First-principles data

r²SCAN+rVV10 run on tetragonal Hg1 Se2 Te1 (P4₂/ncm), (1 0 2)-oriented surface finished: surface energy σ = 0.2 J m-2
r²SCAN run on sinhalite (MgAlBO₄), (1 0 0)-oriented surface finished: surface energy σ = 1.5 J m-2
r²SCAN+rVV10 run on CsSmCdSe3 (Cmcm), (011) surface finished: surface energy σ = 0.5 J m-2
r²SCAN run on orthorhombic Co3 Ge2 Mn1 (Pmma), (1 0 0)-oriented surface (remark: perhaps lowered by a distortion) finished: surface energy σ = 1.2 J m-2
r²SCAN+rVV10 run on Sc2AlSi2 (P4/mbm), (201) surface finished: surface energy σ = 1.6 J m-2
r²SCAN run on BiMoO4 (Cmcm), (131) surface finished: surface energy σ = 1.0 J m-2
r²SCAN run on tetragonal Al1 Be1 Ga1 Te4 (I4̄), (1 1 0)-oriented surface (remark: may be polar) finished: surface energy σ = 0.5 J m-2
r²SCAN run on tetragonal Sb1 Sn5 Te4 (I4/mmm), (1 1 2)-oriented surface finished: surface energy σ = 0.2 J m-2
r²SCAN run on monoclinic La2 O6 Pd1 Zn1 (P2₁/c), (0 1 1)-oriented surface (remark: may be polar) finished: surface energy σ = 1.8 J m-2
r²SCAN run on orthorhombic Al1 Ta3 (Cmcm), (2 2 1)-oriented surface finished: surface energy σ = 2.5 J m-2
r²SCAN run on TiGeSi (Cmcm), (010) surface finished: surface energy σ = 1.2 J m-2
r²SCAN run on tetragonal ordered Sn₀.₂₅Ge₀.₇₅ (P4̄m2), (1 1 1)-oriented surface finished: surface energy σ = 0.9 J m-2